[r2SCAN] Al4Sc5 (#193): Drude plasma frequency = 2.03 eV, square root of the mean-square Fermi velocity = 1.98 ×10⁵ m/s, electrical resistivity times electron MFP = 26.4 ×10⁻¹⁶ Ω m², smallest intraband plasma frequency = 1.53 eV, largest principal plasma frequency = 2.76 eV, figure of merit ρλ along the optimal transport axis = 15.4 ×10⁻¹⁶ Ω m²
[r2SCAN] Ti6Pd5Sn (Immm): Drude plasma frequency = 3.39 eV, square root of the mean-square Fermi velocity = 2.82 ×10⁵ m/s, electrical resistivity times electron MFP = 13.2 ×10⁻¹⁶ Ω m², smallest intraband plasma frequency = 3.20 eV, largest principal plasma frequency = 3.59 eV, figure of merit ρλ along the optimal transport axis = 12.8 ×10⁻¹⁶ Ω m²